CdCr₂TiO₆ (No. 146) was studied in DFT-HSE06 (remark: doubtful), where its mean electron effective mass equals 3.41 m_e. Within DFT-HSE06, CsCl-type caesium bromide (ε_biax = -0.8% in the (110) plane) is found to have a mean electron effective mass of 0.32 m_e. Within PBEsol+D3(BJ), Mg2CdZn2Te5 (I-4m2) is found to have a mean electron effective mass of 0.11 m_e. Ca₁₀SeSTe₈ (No. 21) was studied in DFT-PBEsol, where its mean electron effective mass equals 0.33 m_e. Within DFT-r2SCAN, C₆H₁₇AsN₂O₅ (No. 2) is found to have a mean electron effective mass of 0.86 m_e. Within rVV10, C7H3F2As (P21/m) is found to have a mean electron effective mass of 2.62 m_e. Cs₂SnBrCl₃I₂ (No. 8) was studied in EV93, where its mean electron effective mass equals 0.54 m_e. BaCaMnO₄ (No. 107) (ε_[001] = +1.5%, uniaxial) was studied in DFT-HSE06 (remark: doubtful), where its mean electron effective mass equals 0.44 m_e.